Simulation summary

Formula; System; Method; Remark; Bader charge on the attacked Ga atom [e]; Bader charge on the leaving O atom [e]
Ga2O3 (amorphous); reaction Ga-O + H2 → Ga-H + H-O of one molecule with one Ga-O bond, at one 1.92 Å bond picked as typical, with the attacked Ga bonded to 5 O, and the leaving O to 3 Ga at angles of 113° and 115° to the bond, before the molecule comes; r2SCAN+rVV10; a learned potential made the glass; 1.98; -1.30